{"formula": "Ni4Co4FeMn", "sg": "Pmm2", "xc": "hybrid DFT (HSE06)", "remark": "doubtful: it relaxed to a cell whose proportions differ from the given one's by over 8%", "computed band gap [eV]": 0.00}